Computed values

formula & symmetry & case & method & theoretical energy band gap [eV] \\
\hline
CdHe₂HfF₆ & Fm3̄m, No. 225 & in the CdHe₂TiF₆ lattice & WC & 6.63 \\